- MoNb2Hf (Immm, No. 71): r²SCAN heat of formation -0.1 eV per atom